Computed values

compound; case; functional; remark; shortest Cu-Co distance from the solute [Å]; shortest Cu-Si distance from the solute [Å]; Q_Bader(Cu solute) [e]; volume of the Voronoi polyhedron around the Cu solute [Å^3]
substitutional Cu on the Si site at the CoSi2(111)/3C-SiC(111) coincidence interface (both sides Si-terminated); ground-state solute site, one solute per 1.10 nm² of interface, lattice-matched at 9:13 surface cells with a 13.9° twist, SiC strained by 1.5% and 1.5%; r2SCAN; an idealized interface, with no sites tried inside the SiC; 2.43; 2.55; 0.08; 13.6